HSE06 on r2SCAN geometries run on InGaZnO4 (amorphous, low density, 5.53 g/cm³), O atom (bonded to 3 In and 1 Zn; 2.69 Å from the defect) at an O vacancy holding two H (charge 0; as two H on metals; the missing O was bonded to 3 In and 1 Ga; nearest metals Ga at 1.9 Å, In at 2.3 Å, In at 2.4 Å, In at 2.8 Å and In at 3.6 Å) (remark: such values missed their lab check; a learned potential made the glass; includes a lasting rearrangement of the glass) finished: nuclear quadrupole coupling constant C_Q of ¹⁷O = 3.51 MHz